1. In3Ga3AsP5 (space group Pm): HSE VRH shear modulus G 32.52 GPa, Young's modulus (Voigt–Reuss–Hill average) 84.28 GPa, energy relative to the composition-weighted average of InGaP2 and InGaAs2 in their Cmmm forms 2.060 meV/atom, Poisson's ratio (Voigt–Reuss–Hill average) 0.296, hardness (Vickers, empirical estimate) 4.911 GPa, polycrystalline longitudinal elastic wave velocity vl 5.043 km s⁻¹
2. Y6AsBi4Sb (space group C2): SevenNet-l3i5 (machine-learned potential) VRH shear modulus G 24.50 GPa, Young's modulus (Voigt–Reuss–Hill average) 63.97 GPa, frequency of the highest optical mode at Γ in the computed cell 153.2 cm⁻¹, energy relative to the composition-weighted average of Y6AsSb5 and Y6AsBi5 in their C2/m forms 2.152 meV/atom, Poisson's ratio (Voigt–Reuss–Hill average) 0.305, polycrystalline longitudinal elastic wave velocity vl 3.501 km s⁻¹
3. PbZnTe2 (space group R3m): MACE-MPA-0+D3(BJ) (machine-learned potential) VRH shear modulus G 9.74 GPa, Young's modulus (Voigt–Reuss–Hill average) 26.00 GPa, elastic stiffness c11 50.92 GPa, elastic stiffness c12 21.57 GPa, elastic stiffness c13 16.69 GPa, elastic stiffness c33 32.44 GPa
4. intermetallic Cu2Sn3Pb (space group Pn-3m, no. 224): PET-OMat-S (machine-learned potential) VRH shear modulus G 15.44 GPa, Young's modulus (Voigt–Reuss–Hill average) 42.59 GPa, frequency of the highest optical mode at Γ in the computed cell 140.1 cm⁻¹, energy relative to the composition-weighted average of CuSn2 and CuPb2 in their Fm-3m forms 6.536 meV/atom, Poisson's ratio (Voigt–Reuss–Hill average) 0.379, polycrystalline longitudinal elastic wave velocity vl 3.126 km s⁻¹
5. CoCu4S7SiSn (space group P1, no. 1): PET-OMat-S+D3(BJ) (machine-learned potential) (remark: not the ground state) VRH shear modulus G 28.89 GPa, Young's modulus (Voigt–Reuss–Hill average) 77.69 GPa, frequency of the highest optical mode at Γ in the computed cell 505.6 cm⁻¹, energy relative to the composition-weighted average of Cu4CoSi2S7 and Cu4CoSn2S7 in their C2 forms 2.125 meV/atom, Poisson's ratio (Voigt–Reuss–Hill average) 0.344, polycrystalline longitudinal elastic wave velocity vl 5.218 km s⁻¹
6. lanthanum tin oxide La2SnO5 (space group Pbam, no. 55): MACE-MPA-0 (machine-learned potential) VRH shear modulus G 59.36 GPa, Young's modulus (Voigt–Reuss–Hill average) 156.4 GPa, Poisson's ratio (Voigt–Reuss–Hill average) 0.317, polycrystalline longitudinal elastic wave velocity vl 5.574 km s⁻¹, isotropic aggregate VS 2.883 km s⁻¹, θD from the mean sound velocity 400.1 K
7. CLu3S3Sc (space group Amm2, no. 38): PET-OMAD-S (machine-learned potential) VRH shear modulus G 59.16 GPa, Young's modulus (Voigt–Reuss–Hill average) 148.4 GPa, frequency of the highest optical mode at Γ in the computed cell 464.6 cm⁻¹, energy relative to the composition-weighted average of Sc4CS3 and Lu4CS3 in their Cmmm forms 16.39 meV/atom, Poisson's ratio (Voigt–Reuss–Hill average) 0.255, polycrystalline longitudinal elastic wave velocity vl 4.720 km s⁻¹
8. intermetallic Pt7Ag5 (space group C2/m, no. 12): MACE-MPA-0 (machine-learned potential) VRH shear modulus G 51.68 GPa, Young's modulus (Voigt–Reuss–Hill average) 140.8 GPa, Poisson's ratio (Voigt–Reuss–Hill average) 0.362, polycrystalline longitudinal elastic wave velocity vl 3.840 km s⁻¹, isotropic aggregate VS 1.785 km s⁻¹, θD from the mean sound velocity 236.3 K
9. intermetallic Co4Cu (space group R-3m, no. 166): MEAM (force field) VRH shear modulus G 76.86 GPa, Young's modulus (Voigt–Reuss–Hill average) 203.7 GPa, elastic stiffness c11 314.8 GPa, elastic stiffness c12 143.8 GPa, elastic stiffness c13 131.8 GPa, elastic stiffness c33 304.5 GPa
10. AsO8VY2 (space group I-4m2, no. 119): PET-OMAD-S (machine-learned potential) VRH shear modulus G 53.40 GPa, Young's modulus (Voigt–Reuss–Hill average) 141.3 GPa, frequency of the highest optical mode at Γ in the computed cell 881.3 cm⁻¹, energy relative to the composition-weighted average of YVO4 and YAsO4 in their I41/amd forms -1.308 meV/atom, Poisson's ratio (Voigt–Reuss–Hill average) 0.323, polycrystalline longitudinal elastic wave velocity vl 6.711 km s⁻¹
11. RuPd3Si3Ge (space group Pm): PET-MAD-S 1.6 (machine-learned potential) VRH shear modulus G 63.29 GPa, Young's modulus (Voigt–Reuss–Hill average) 166.0 GPa, frequency of the highest optical mode at Γ in the computed cell 376.7 cm⁻¹, energy relative to the composition-weighted average of RuPd3Ge4 and RuPd3Si4 in their Pm forms 20.68 meV/atom, Poisson's ratio (Voigt–Reuss–Hill average) 0.311, polycrystalline longitudinal elastic wave velocity vl 5.323 km s⁻¹
12. ordered Ba0.25Ca0.75O (space group Pm-3m, no. 221): r²SCAN VRH shear modulus G 59.86 GPa, Young's modulus (Voigt–Reuss–Hill average) 149.5 GPa, Poisson's ratio (Voigt–Reuss–Hill average) 0.249, polycrystalline longitudinal elastic wave velocity vl 6.565 km s⁻¹, isotropic aggregate VS 3.797 km s⁻¹, θD from the mean sound velocity 497.2 K
13. iridium zinc germanide Ir6Zn5Ge (space group Cmmm, no. 65): PET-MAD-S 1.6 (machine-learned potential) VRH shear modulus G 84.00 GPa, Young's modulus (Voigt–Reuss–Hill average) 222.1 GPa, Poisson's ratio (Voigt–Reuss–Hill average) 0.322, polycrystalline longitudinal elastic wave velocity vl 4.491 km s⁻¹, isotropic aggregate VS 2.301 km s⁻¹, θD from the mean sound velocity 321.9 K
14. intermetallic BaPtGaSn2 (space group I4mm, no. 107): PET-MAD-S 1.6 (machine-learned potential) VRH shear modulus G 33.45 GPa, Young's modulus (Voigt–Reuss–Hill average) 85.72 GPa, elastic stiffness c11 106.2 GPa, elastic stiffness c12 34.24 GPa, elastic stiffness c13 49.59 GPa, elastic stiffness c33 111.4 GPa
15. intermetallic BaAg2InSn (space group Imm2, no. 44): PET-MAD-S 1.6 (machine-learned potential) VRH shear modulus G 20.27 GPa, Young's modulus (Voigt–Reuss–Hill average) 53.17 GPa, Poisson's ratio (Voigt–Reuss–Hill average) 0.311, polycrystalline longitudinal elastic wave velocity vl 3.207 km s⁻¹, isotropic aggregate VS 1.679 km s⁻¹, θD from the mean sound velocity 186.2 K
16. cesium indium bromide CsInBr3 (space group R-3, no. 148): MACE-MPA-0 (machine-learned potential) VRH shear modulus G 5.04 GPa, Young's modulus (Voigt–Reuss–Hill average) 13.47 GPa, elastic stiffness c11 19.56 GPa, elastic stiffness c12 11.41 GPa, elastic stiffness c13 10.61 GPa, elastic stiffness c33 18.48 GPa